First-principles data

| compound | symmetry | case | method | remark | result |
|---|---|---|---|---|---|
| PtPdNi₂SiGe₃ | Pm, monoclinic | - | LAK | - | DOS within ~0.4 eV of E_F 0.298 states/eV per atom |
| Ta4Nb5W | Amm2 | - | r2SCAN+SOC | - | DOS within ~0.4 eV of E_F 1.240 states/eV per atom |
| Pt₁₂InSn₃ | P4/mmm, tetragonal | Ni replacing Pt (Ni_{Pt}) (site 1 of 5), 1 out of 24 | r2SCAN+rVV10 | - | DOS within ~0.4 eV of E_F 0.424 states/eV per atom |
| Na₂NbF₆ | P4₂/mnm, tetragonal | Sb replacing Nb (Sb_{Nb}), 1 out of 4 | DFT-HSE06 | - | DOS within ~0.4 eV of E_F 0.295 states/eV per atom |
| Ag₂ZnAsSe₂S₂ | C2, monoclinic | - | BEEF-vdW | - | DOS within ~0.4 eV of E_F 0.308 states/eV per atom |
| FeCo₃B₂ | Fmm2, orthorhombic | - | DFT-PBEsol | - | DOS within ~0.4 eV of E_F 0.976 states/eV per atom; spin polarisation of the electronic states near the Fermi level -44.92 %; largest local magnetic moment (spin contribution) 1.937 μ_B |
| Pd₅GaP | P4/mmm, tetragonal | - | optB88-vdW | - | DOS within ~0.4 eV of E_F 0.185 states/eV per atom |
| Mo₂Si | I4/mcm, tetragonal | neutral Si monovacancy (V_{Si}), cell size N_atoms = 24 | DFT-r2SCAN | - | DOS within ~0.4 eV of E_F 0.704 states/eV per atom |
| L12 ZrAl₃ | - | Ta replacing Zr (Ta_{Zr}), 1 out of 8 | DFT-r2SCAN | - | DOS within ~0.4 eV of E_F 0.425 states/eV per atom |
| Hf₄Zr₂TiN₇ | R3m, rhombohedral | O replacing N (O_{N}) (site 4 of 7), dopant: O, 4.76% | DFT-HSE06 | - | DOS within ~0.4 eV of E_F 0.278 states/eV per atom |
| cubic perovskite BaMoO₃ | Pm3̄m, cubic | Sc replacing Ba (Sc_{Ba}), dopant: Sc, 25% | TM | doubtful: the cell's symmetry or starting geometry may have kept it from a lower structure | DOS within ~0.4 eV of E_F 0.594 states/eV per atom |
| La7RuPt4 | Cm | - | DFT-r2SCAN | - | DOS within ~0.4 eV of E_F 0.723 states/eV per atom |